Computed values

Q: What does r2SCAN+rVV10 give for Ag2SnSe3 (space group Cc)?
A: The B0 is 33 GPa.

Q: What does RPA on RPBE's orbitals, for r2SCAN's lowest face give for Ca1 P2 Zr1 (space group R-3m, No. 166)?
A: The RPA surface energy is 0.84 J/m^2.

Q: What does r2SCAN+rVV10 give for Sn16(AsF3)(BF4)7F25 (space group Cm)?
A: The total magnetic moment per atom is 0.00 μ_B/atom.

Task: estimate the r2SCAN result for the (21-34) face of In1 O6 Y3 (space group R-3, No. 148).
Answer: IP 4.77 eV

Task: estimate the HSE06 result for As1 Bi2 S2 (space group C2/m, No. 12).
Answer: calculated min. direct gap 0.62 eV

Task: estimate the HSE06 result for hafnon (HfSiO4).
Answer: calculated min. direct gap 7.61 eV, calculated Eg^SOC 7.24 eV, volumetric mass density 6.94 g/cm³ and energy above the convex hull of competing phases -22 meV atom⁻¹
In experiments on it, the density is 7 g/cm³ (hafnon, zircon type). In experiments on HfSiO4 (amorphous), the band gap is 6.0 eV.

Task: estimate the r2SCAN result for the (10-13) face of Ge1 Ni2 Sr1 (space group P63/mmc, No. 194) (spin-paired calculation).
Answer: vacuum work function 3.37 eV

Q: What does r2SCAN+rVV10 give for Al2 Mg6 Sr1 (space group P4/mmm, No. 123)?
A: The heat of formation is -0.08 eV per atom.